Calculated properties

Calculations on a pair made of a F-for-O substitution and an Al-for-Ti substitution in rutile TiO2 (charge -1, spin 1/2, about C1 symmetry, nucleus: Ti with 6 O at 1.88 to 2.06 Å, 2.89 Å from the atom with the most spin) with PBEsol on HSE06 geometries (remark: hardly checked against measurements for such a metal; the orbital term is left out, and may be large) yield an axial component of the ⁴⁷Ti hyperfine tensor, (A∥ − a_iso)/2 of 1.73 MHz.
With DD-PBE0 on HSE06 geometries, we obtain for a pair made of a Ti-for-Si substitution and a C-for-Si substitution in beta-Si3N4 (P63/m) (charge -1, spin 1/2, about Cs symmetry, nucleus: Ti with 5 N at 1.93 to 2.42 Å, part of the defect and with the most spin) (remark: transition-metal guests' couplings missed their lab check; the orbital term is left out, and may be large) an axial component of the ⁴⁷Ti hyperfine tensor, (A∥ − a_iso)/2 of -14.4 MHz.
With r²SCAN on HSE06 geometries, we obtain for a pair made of a Zr-for-Hf substitution and a Ti-for-Hf substitution in polar orthorhombic HfO2 (Pca21) (charge -2, spin 1, about C1 symmetry, nucleus: Ti with 7 O at 2.15 to 2.40 Å, part of the defect and with the most spin) (remark: transition-metal guests' couplings missed their lab check; the electron may be partly the host's own; the orbital term is left out, and may be large; in a test radical the isotropic part was over 25% off the all-electron value) an axial component of the ⁴⁷Ti hyperfine tensor, (A∥ − a_iso)/2 of -1.66 MHz.
Calculations on a Ti interstitial in zinc-blende GaAs (charge +2, spin 1, about C3v symmetry, nucleus: Ti with 4 Ga at 2.66 to 2.71 Å and 6 As at 2.79 to 2.87 Å, part of the defect and with the most spin) with r²SCAN on HSE06 geometries (remark: transition-metal guests' couplings missed their lab check; the orbital term is left out, and may be large; in a test radical the isotropic part was over 25% off the all-electron value) yield an axial component of the ⁴⁷Ti hyperfine tensor, (A∥ − a_iso)/2 of 3.21 MHz.
Calculations on a pair made of a Ti-for-Al substitution and a Mg-for-Al substitution in wurtzite AlN (charge -1, spin 1/2, about Cs symmetry, nucleus: Ti with 4 N at 1.90 to 2.09 Å, part of the defect and with the most spin) with DD-PBE0 on HSE06 geometries (remark: transition-metal guests' couplings missed their lab check; the orbital term is left out, and may be large) yield an axial component of the ⁴⁷Ti hyperfine tensor, (A∥ − a_iso)/2 of 15.9 MHz.
With DD-PBE0 on HSE06 geometries, we obtain for a Mo-for-Ti substitution in tetragonal SrTiO3 (charge -1, spin 3/2, about C4h symmetry, nucleus: Ti with 6 O at 1.88 to 1.99 Å, 3.9 Å from the atom with the most spin, mean of 6 alike) (remark: hardly checked against measurements for such a metal; some of the distortion may be the host's own; the orbital term is left out, and may be large) an axial component of the ⁴⁷Ti hyperfine tensor, (A∥ − a_iso)/2 of -0.26 MHz.
Calculations on a pair made of a Ti-for-Mg substitution and a F-for-O substitution in MgO (Fm-3m) (charge +1, spin 1, about C4v symmetry, nucleus: Ti with 5 O at 2.13 to 2.16 Å and 1 F at 2.24 Å, part of the defect and with the most spin) with DD-PBE0 on HSE06 geometries (remark: transition-metal guests' couplings missed their lab check; the orbital term is left out, and may be large) yield an axial component of the ⁴⁷Ti hyperfine tensor, (A∥ − a_iso)/2 of -7.66 MHz.